DFT results

diamond cubic Si, Sc_Si center, net magnetization 1 μB (q = 0), 0 μB (q = -1) by r2SCAN + one-dimensional multiphonon theory with HSE06 coupling (remark: the carrier changes its orbital on the way; from an extrapolated curve; near or past the s-wave limit, so it only shows fast capture; such values missed their lab check badly, and real capture can be far faster) → hole-capture cross section of the -1 charge state at 300 K, direct multiphonon process 1.7e-13 cm²
wurtzite GaN (P63mc), As on N's site next to a vacancy of Ga, net spin 1 μB at charge 0 and 0 μB at charge -1 by r2SCAN + one-dimensional multiphonon theory with HSE06 coupling (remark: the same atoms are lower as another defect; it has rearranged away from the named sites; the carrier changes its orbital on the way; one vibration describes it poorly; a real capture probably passes through an excited state; one charge is never the lowest (negative U); other routes probably dominate; such values missed their lab check badly, and real capture can be far faster) → hole-capture cross section of the -1 charge state at 300 K, direct multiphonon process 3e-18 cm²
baddeleyite-type HfO₂, Mg_Hf center, net magnetization 2 μB (q = +2), 1 μB (q = +1) by HISS + one-dimensional multiphonon theory with HSE06 coupling (remark: the same atoms are lower as another defect; the host also self-traps holes; such values missed their lab check badly, and real capture can be far faster) → hole-capture cross section of the +1 charge state at 300 K, direct multiphonon process 7.4e-18 cm²
beta-Si₃N₄, Irᵢ center, net magnetization 1 μB (q = +2), 2 μB (q = +1) by DD-r2SCAN + one-dimensional multiphonon theory with HSE06 coupling (remark: the carrier changes its orbital on the way; from an extrapolated curve; other routes probably dominate; depends on where the coupling is taken; such values missed their lab check badly, and real capture can be far faster) → hole-capture cross section of the +1 charge state at 300 K, direct multiphonon process 1.8e-22 cm²